DFT results

DFT (r2SCAN) predicts that Cu₂C₂N₃H₂Cl₂ [Imma, orthorhombic] has a solar absorptivity of the opaque material of 87 %, a T_lum (film thickness 10 nm) of 96 %, a width of the photon-energy range with hyperbolic dispersion of 0.00 eV and a mean ε2 over 800–2500 nm (interband only, no Drude term) of 2.8.
DFT (r2SCAN) predicts that ScAuSi [Pnma] has a solar absorptivity of the opaque material of 48 %, a T_lum (film thickness 10 nm) of 21 %, a width of the photon-energy range with hyperbolic dispersion of 0.00 eV and a mean ε2 over 800–2500 nm (interband only, no Drude term) of 25.
r²SCAN+rVV10 predicts that Bi₄SeS₂ [R-3m, rhombohedral] has a solar absorptivity of the opaque material of 53 %, a T_lum (film thickness 10 nm) of 26 %, a width of the photon-energy range with hyperbolic dispersion of 0.00 eV and a mean ε2 over 800–2500 nm (interband only, no Drude term) of 20.
DFT (r2SCAN) gives Eu₂ZnP₂ [Cmc2₁, orthorhombic] a solar absorptivity of the opaque material of 68 %, a T_lum (film thickness 10 nm) of 53 %, a width of the photon-energy range with hyperbolic dispersion of 0.00 eV and a mean ε2 over 800–2500 nm (interband only, no Drude term) of 9.1.
DFT (r2SCAN) gives silver indium selenide [R-3m, rhombohedral] a solar absorptivity of the opaque material of 67 %, a T_lum (film thickness 10 nm) of 50 %, a width of the photon-energy range with hyperbolic dispersion of 0.00 eV and a mean ε2 over 800–2500 nm (interband only, no Drude term) of 1.8.
r²SCAN+rVV10 gives RbHgSb [P6₃/mmc, hexagonal] a solar absorptivity of the opaque material of 65 %, a T_lum (film thickness 10 nm) of 31 %, a width of the photon-energy range with hyperbolic dispersion of 0.00 eV and a mean ε2 over 800–2500 nm (interband only, no Drude term) of 7.8.
r²SCAN+rVV10 gives ordered Sr₀.₅Ca₀.₅Sb₂ [Pm, monoclinic] a solar absorptivity of the opaque material of 50 %, a T_lum (film thickness 10 nm) of 19 %, a width of the photon-energy range with hyperbolic dispersion of 0.00 eV and a mean ε2 over 800–2500 nm (interband only, no Drude term) of 18.
DFT (r2SCAN) gives orthorhombic copper germanium selenide a solar absorptivity of the opaque material of 68 %, a T_lum (film thickness 10 nm) of 54 %, a width of the photon-energy range with hyperbolic dispersion of 0.00 eV and a mean ε2 over 800–2500 nm (interband only, no Drude term) of 9.1.
DFT (r2SCAN) predicts that EuZn₂As₂ [P-3m1, trigonal] has a solar absorptivity of the opaque material of 65 %, a T_lum (film thickness 10 nm) of 39 %, a width of the photon-energy range with hyperbolic dispersion of 0.00 eV and a mean ε2 over 800–2500 nm (interband only, no Drude term) of 5.2.
DFT (r2SCAN) predicts that ThPuP₂ [R-3m, rhombohedral] has a solar absorptivity of the opaque material of 56 %, a T_lum (film thickness 10 nm) of 46 %, a width of the photon-energy range with hyperbolic dispersion of 0.00 eV and a mean ε2 over 800–2500 nm (interband only, no Drude term) of 29.
DFT (r2SCAN) predicts that CaY₂InN [P4/mmm, tetragonal] has a solar absorptivity of the opaque material of 57 %, a T_lum (film thickness 10 nm) of 27 %, a width of the photon-energy range with hyperbolic dispersion of 0.00 eV and a mean ε2 over 800–2500 nm (interband only, no Drude term) of 14.
DFT (r2SCAN) gives Hg₂ZnO₃ [Cmc2₁, orthorhombic] a solar absorptivity of the opaque material of 80 %, a T_lum (film thickness 10 nm) of 71 %, a width of the photon-energy range with hyperbolic dispersion of 0.00 eV and a mean ε2 over 800–2500 nm (interband only, no Drude term) of 4.4.
r²SCAN+rVV10 predicts that ordered Ba₀.₅Sr₀.₅AgBi [P-3m1, trigonal] has a solar absorptivity of the opaque material of 55 %, a T_lum (film thickness 10 nm) of 19 %, a width of the photon-energy range with hyperbolic dispersion of 0.00 eV and a mean ε2 over 800–2500 nm (interband only, no Drude term) of 6.1.
DFT (r2SCAN) gives Y₄GaGeN [Cmcm, orthorhombic] a solar absorptivity of the opaque material of 53 %, a T_lum (film thickness 10 nm) of 37 %, a width of the photon-energy range with hyperbolic dispersion of 0.00 eV and a mean ε2 over 800–2500 nm (interband only, no Drude term) of 25.
r²SCAN+rVV10 predicts that BaGa₂As [Cm, monoclinic] has a solar absorptivity of the opaque material of 54 %, a T_lum (film thickness 10 nm) of 24 %, a width of the photon-energy range with hyperbolic dispersion of 0.00 eV and a mean ε2 over 800–2500 nm (interband only, no Drude term) of 12.
DFT (r2SCAN) predicts that NaCuZrTeSe2 [Cmcm] has a solar absorptivity of the opaque material of 65 %, a T_lum (film thickness 10 nm) of 38 %, a width of the photon-energy range with hyperbolic dispersion of 0.00 eV and a mean ε2 over 800–2500 nm (interband only, no Drude term) of 2.3.
DFT (r2SCAN) gives UPH [P-6m2, hexagonal] a solar absorptivity of the opaque material of 60 %, a T_lum (film thickness 10 nm) of 32 %, a width of the photon-energy range with hyperbolic dispersion of 0.00 eV and a mean ε2 over 800–2500 nm (interband only, no Drude term) of 9.3.
DFT (r2SCAN) predicts that Sc₂InIrO₈ [Cmmm, orthorhombic] has a solar absorptivity of the opaque material of 67 %, a T_lum (film thickness 10 nm) of 52 %, a width of the photon-energy range with hyperbolic dispersion of 0.00 eV and a mean ε2 over 800–2500 nm (interband only, no Drude term) of 7.4.
r²SCAN+rVV10 gives MnGeON [P4/nmm, tetragonal] a solar absorptivity of the opaque material of 72 %, a T_lum (film thickness 10 nm) of 51 %, a width of the photon-energy range with hyperbolic dispersion of 0.00 eV and a mean ε2 over 800–2500 nm (interband only, no Drude term) of 4.0.
DFT (r2SCAN) predicts that MnSiB [P21/m] has a solar absorptivity of the opaque material of 52 %, a T_lum (film thickness 10 nm) of 18 %, a width of the photon-energy range with hyperbolic dispersion of 0.00 eV and a mean ε2 over 800–2500 nm (interband only, no Drude term) of 15.
r²SCAN+rVV10 predicts that NaCl-type lanthanum bismuthide has a solar absorptivity of the opaque material of 60 %, a T_lum (film thickness 10 nm) of 36 % and a mean ε2 over 800–2500 nm (interband only, no Drude term) of 11.
r²SCAN+rVV10 gives AgAuTe₂S₂ [P2/c, monoclinic] a solar absorptivity of the opaque material of 55 %, a T_lum (film thickness 10 nm) of 27 %, a width of the photon-energy range with hyperbolic dispersion of 0.00 eV and a mean ε2 over 800–2500 nm (interband only, no Drude term) of 14.
r²SCAN+rVV10 predicts that AuGaTe₂ [Ibam, orthorhombic] has a solar absorptivity of the opaque material of 64 %, a T_lum (film thickness 10 nm) of 40 %, a width of the photon-energy range with hyperbolic dispersion of 0.00 eV and a mean ε2 over 800–2500 nm (interband only, no Drude term) of 0.64.
DFT (r2SCAN) predicts that Nd₂Mn₃Cu₉As₇ [P-6, hexagonal] has a solar absorptivity of the opaque material of 49 %, a T_lum (film thickness 10 nm) of 20 %, a width of the photon-energy range with hyperbolic dispersion of 0.00 eV and a mean ε2 over 800–2500 nm (interband only, no Drude term) of 18.